At the transition-state theory on r2SCAN+rVV10 (no better than guessing on published processes) level, the initial uptake of tetrakis(dimethylamido)zirconium after the inhibitor butanethiol (100 Pa; a full layer wherever it stays) on clean Cu(111) vs. amorphous SiO2 with 4.1 OH/nm² (gas-phase precursor at a pressure of 10 Pa) (remark: this method missed its lab check on sticking probabilities; first steps on ideal surfaces, not a film's selectivity; one patch of a glass that a learned potential made; the limits are for a further step that takes 1 s or no time; the slab has a lower form; this approach missed its lab check on selectivity; uptake on Cu(111) is rough; uptake on SiO2 may be too high) shows a lower limit of log10 of the uptake rate on Cu(111) over that on SiO2 (150 °C) of -41.8, a lower limit of log10 of the uptake rate on Cu(111) over that on SiO2 (250 °C) of -35.4, a upper limit of log10 of the uptake rate on Cu(111) over that on SiO2 (150 °C) of -39.6 and a upper limit of log10 of the uptake rate on Cu(111) over that on SiO2 (250 °C) of -33.7.